DFT results

Formula; System; Functional; Remark; Result
Si₀.₅Ge₀.₅(100) (2×1) reconstruction with one F on each atom of the dimers; etch step (*Ge)2(*SiF)GeF + HF(g) → (*Ge)(*SiF)GeF2 + *GeH (HF breaking the Ge-Ge back bond), cell area 1.22 nm²; transition-state theory on rev-vdW-DF2//r2SCAN+rVV10; "r2SCAN+rVV10 missed its lab check on barriers; one random arrangement of the alloy"; "log10 of the rate of crossing the barrier in s⁻¹ (from the gas at 1 Torr, per free site, 25 °C) -14.8; log10 of the rate of crossing the barrier in s⁻¹ (from the gas at 1 Torr, per free site, 250 °C) -7.2; log10 of the rate of crossing the barrier in s⁻¹ (from the gas at 1 Torr, per free site, 600 °C) -3.1; log10 of the rate constant of crossing the barrier in s⁻¹ (from the adsorbed state, 25 °C) -12.6; log10 of the rate constant of crossing the barrier in s⁻¹ (from the adsorbed state, 250 °C) -1.8; log10 of the rate constant of crossing the barrier in s⁻¹ (from the adsorbed state, 600 °C) 4.0"
(101) surface of α-cristobalite SiO₂ with a single-silanol density of 4.9 nm⁻²; "etch step (*O)2SiCl2 + HF(g) → (*O)SiCl2F + *OH (HF breaking the Si-O back bond; once the site has reacted with 1 HCl), in-plane cell area of 1.63 nm²"; transition-state theory on HSE06-D3(BJ)//r2SCAN+rVV10 with a CCSD(T) cluster correction; r2SCAN+rVV10 missed its lab check on barriers; "log10 of the rate of crossing the barrier in s⁻¹ (from the gas at 1 Torr, per free site, 25 °C) -18.9; log10 of the rate of crossing the barrier in s⁻¹ (from the gas at 1 Torr, per free site, 250 °C) -9.9; log10 of the rate of crossing the barrier in s⁻¹ (from the gas at 1 Torr, per free site, 600 °C) -5.0; log10 of the rate constant of crossing the barrier in s⁻¹ (from the adsorbed state, 25 °C) -18.3; log10 of the rate constant of crossing the barrier in s⁻¹ (from the adsorbed state, 250 °C) -5.3; log10 of the rate constant of crossing the barrier in s⁻¹ (from the adsorbed state, 600 °C) 1.6"
clean Si(001)-2×1, strained by +1.5% in its plane; reaction Si2H6(g) → Si2H5* + H* (dissociative adsorption) at the two atoms of one dimer (bare Si and bare Si), 2.44 nm² cell; transition-state theory on RPBE//r2SCAN+rVV10; r2SCAN+rVV10 missed its lab check on barriers; "log10 of the rate of crossing the barrier in s⁻¹ (from the gas at 1 Torr, per free site, 400 °C) -1.3; log10 of the rate of crossing the barrier in s⁻¹ (from the gas at 1 Torr, per free site, 600 °C) -0.7; log10 of the rate of crossing the barrier in s⁻¹ (from the gas at 1 Torr, per free site, 800 °C) -0.3; log10 of the rate of crossing the barrier in s⁻¹ (from the gas at 1 Torr, per free site, 1000 °C) 0.0"
Ge(110), with one H on each top Ge atom; etch step (*Ge)(*GeH)2GeH + MeOH(g) → (*Ge)(*GeH)2Ge(OCH3) + H2(g) (MeOH replacing H), 1.36 nm² cell; transition-state theory on r2SCAN+rVV10; this method missed its lab check on barriers; "log10 of the rate of crossing the barrier in s⁻¹ (from the gas at 1 Torr, per free site, 25 °C) -21.4; log10 of the rate of crossing the barrier in s⁻¹ (from the gas at 1 Torr, per free site, 250 °C) -11.2; log10 of the rate of crossing the barrier in s⁻¹ (from the gas at 1 Torr, per free site, 600 °C) -5.6; log10 of the rate constant of crossing the barrier in s⁻¹ (from the adsorbed state, 25 °C) -15.0; log10 of the rate constant of crossing the barrier in s⁻¹ (from the adsorbed state, 250 °C) -3.6"
NH₂/NH-terminated β-Si₃N₄(0001) (6.0 NH₂/nm², 6.0 NH/nm²); etch step (*N)2(*NH)Si(OCH3) + HF(g) → (*N)2(*NH)SiF + CH3OH(g) (HF replacing OCH3), in-plane cell area of 1.50 nm²; transition-state theory on r2SCAN+rVV10; this method missed its lab check on barriers; "log10 of the rate of crossing the barrier in s⁻¹ (from the gas at 1 Torr, per free site, 250 °C) -9.2; log10 of the rate of crossing the barrier in s⁻¹ (from the gas at 1 Torr, per free site, 600 °C) -4.5; log10 of the rate constant of crossing the barrier in s⁻¹ (from the adsorbed state, 25 °C) -19.1; log10 of the rate constant of crossing the barrier in s⁻¹ (from the adsorbed state, 250 °C) -5.6; log10 of the rate constant of crossing the barrier in s⁻¹ (from the adsorbed state, 600 °C) 1.6"